Computed values

Formula; Space group; Method; Remark; Formation enthalpy [eV/atom]
Zr6CrSb2; P-62m, hexagonal; LDA; doubtful: it includes the strain energy of another functional's geometry; -0.45